fluorine interstitial impurity at the Σ3 (111)[1$\bar{1}$0] symmetric tilt grain boundary of CsCl-type RhAl, solute coverage of one atom per 0.61 nm² by RPBE (remark: not checked against measurements) => segregation energy from an interstitial site in bulk RhAl (negative if bound) (most stable site) -1.98 eV